DFT results

- Sn3SiGe5C9 (P31m): PBEsol unit-cell edge length a 5.766 Å, unit-cell parameter c 8.183 Å
- InBNSb (P3m1), -1.2% biaxial strain in the (0001) plane, indexed on the ordered cell: PBEsol density of states N(E) averaged over approximately E_F ± 0.4 eV 0.154 states/eV per atom
- SnSb₂Te₄ (R-3m), nanosheet, 2 layers thick: HSEsol computed E_g (direct) 0.527 eV
- tetragonal SiS₂ (I-42d), (110)-oriented surface, 12.0 Å slab: PBE mean nearest-neighbour distance 2.105 Å, separation of the film's two opposite outermost atomic planes 11.85 Å, closest atom–atom distance 1.953 Å
- LiO₄I (I4₁/a): PBE+D3(BJ) (remark: without LO-TO splitting) highest Γ-point phonon frequency 784 cm^-1
- SnTiO₄ (P2₁/c): PW91 computed energy gap 1.83 eV
- TiVO4, sheet: LDA magnetization M 0.17 μ_B/atom
- ordered Sn₀.₅Ge₀.₅Se₂ (P2/m), nanosheet, 2 layers thick: PBE+D3(BJ) (remark: doubtful) E_vac − E_F 5.68 eV
- SnBaF₄ (P4/nmm), nanosheet, 2 layers thick: HSE06 ionization energy 6.26 eV
- ThTe₃ (P2₁/m): rVV10 (remark: doubtful: differences from other cells or methods may come from unequal k-meshes, smearings or other settings) directionally averaged hole effective mass (harmonic mean) 0.720 m_e
- MgCu2-type Ni₂Sc, aluminum at the nickel position, on 1 of 16 sublattice sites: r2SCAN density of states N(E) averaged over approximately E_F ± 0.4 eV 0.716 states/eV per atom
- NbTa₂VC₄ (Pmm2), neutral niobium-on-carbon antisite (site 4 of 4), supercell of 32 atoms: r2SCAN density of states N(E) averaged over approximately E_F ± 0.4 eV 0.378 states/eV per atom
- In₅N₂As₃ (Cm): PBEsol unit-cell edge length a 6.861 Å, lattice parameter b 3.961 Å, unit-cell parameter c 16.82 Å
- KLaC2O6 (Cm), (010) surface, 5.2 Å film: PBEsol ionization energy 6.27 eV
- tetragonal GaAgS₂: PET-OMat-S (machine-learned potential) formation energy from the elements -0.52 eV/atom; vs experiment: formation enthalpy -302.8 kJ/mol (298 K, EMF)
- GeSi₄C (Cm), (010)-oriented surface, 3.6 Å slab: PET-MAD-S 1.6 (machine-learned potential) surface energy per unit area 1.08 J/m2